Calculated properties

Pb2CoWO6 (space group R3) by DFT-PBE → net moment 0.00 μB per atom